Q: What does SevenNet-l3i5 (machine-learned potential) give for Cu₂S₂Se₂SiZn [Fmm2, orthorhombic] (remark: without LO-TO splitting)?
A: The highest optical phonon frequency at Γ is 436 1/cm.

Q: What does DFT-PBEsol give for CuMo₂Ti₂ [I4/mmm, tetragonal] (remark: without LO-TO splitting)?
A: The highest optical phonon frequency at Γ is 281 1/cm.

Q: What does DFT (r2SCAN) give for ordered Mg₀.₂Hg₀.₄Cd₀.₄S [Imm2, orthorhombic] (in the unit cell of MgHg₂Zn₂S₅) (remark: without LO-TO splitting)?
A: The highest optical phonon frequency at Γ is 418 1/cm.

Q: What does DFT (r2SCAN) give for ordered Al₀.₅Ga₀.₅NbO₄ [Cm, monoclinic] (remark: without LO-TO splitting)?
A: The highest optical phonon frequency at Γ is 928 1/cm.

Q: What does DFT-PBEsol give for cubic double perovskite strontium aluminum niobate (biaxial ε∥ = +1%, (110) plane) (remark: without LO-TO splitting)?
A: The highest optical phonon frequency at Γ is 823 1/cm.

Q: What does DFT-PBEsol give for BaN₂Ti [I4̄2d, tetragonal] (under 20 GPa pressure) (remark: without LO-TO splitting)?
A: The highest optical phonon frequency at Γ is 914 1/cm.

Task: estimate the DFT-PBEsol result for MgNbCo2 [P4/mmm] (on the lattice of MgNbPt2) (remark: without LO-TO splitting).
Answer: highest optical phonon frequency at Γ 179 1/cm

Q: What does DFT (r2SCAN) give for Cd₃SSnTe₃ [Pm, monoclinic] (in the unit cell of SnGe₃STe₃) (remark: without LO-TO splitting)?
A: The highest optical phonon frequency at Γ is 231 1/cm.

Q: What does DFT (r2SCAN) give for ordered Mg₀.₂₅Hg₀.₂₅Zn₀.₂₅Cd₀.₂₅Te [Cm, monoclinic] (biaxial ε∥ = -1%, (010) plane) (remark: without LO-TO splitting)?
A: The highest optical phonon frequency at Γ is 258 1/cm.

Q: What does DFT-PBEsol give for ordered Sc₀.₅Al₀.₅N [P4mm, tetragonal] (remark: without LO-TO splitting)?
A: The highest optical phonon frequency at Γ is 818 1/cm.

Task: estimate the rVV10 result for BiF₄O₄P₃ [P1, triclinic] (remark: without LO-TO splitting).
Answer: highest optical phonon frequency at Γ 994 1/cm

Q: What does DFT-PBEsol give for Cd₅HgSe₄Te₂ [P3m1, trigonal] (remark: without LO-TO splitting)?
A: The highest optical phonon frequency at Γ is 190 1/cm.